Computed values

| compound | space group | system | method | remark | total spin moment per cell [Bohr magnetons] | maximum local spin moment [Bohr magnetons] |
|---|---|---|---|---|---|---|
| AlGaN2 | P3m1, trigonal | Mg atom occupying an Al lattice site (site 2 of 2), site fraction 1/8 | revTPSS | doubtful: the moment doesn't fit the electron count, so bands are partly filled on this k-mesh | 0.680 | 0.130 |
| rutile (TiO2) | - | H atom occupying an O lattice site, site fraction 1/16 | r2SCAN+D3(BJ)-ATM | - | 0.983 | 0.168 |